1. CuCdGaS3 (#20), (3 1 0) face, against: water: band alignment (HSE06, as a correction to r2SCAN+rVV10) HSE06 driving force for photocatalytic H₂ evolution at pH 7 0.00 eV, E(O₂/H₂O) − EV (HSE06, pH 7) 0.70 eV, HSE06 limiting driving force for water splitting at pH 7 on the most stable surface 0.00 eV